Simulation summary

According to rev-vdW-DF2, Ti(CH₂)Cl₃ adsorbed on the (110) facet of Al₃Ti with Al as the terminating layer (remark: some starts fell apart, so it may be short-lived) has a minimum bond length from adsorbed-species titanium to surface aluminum of 2.71 angstrom, a minimum Ti-Ti bond length between adsorbate and surface of 2.74 angstrom, a minimum bond length from adsorbed-species carbon to surface aluminum of 2.00 angstrom, a minimum bond length from adsorbed-species chlorine to surface aluminum of 2.33 angstrom, a r(Ti–C) within the adsorbate of 2.46 angstrom and a r(C–H) within the adsorbate of 1.10 angstrom.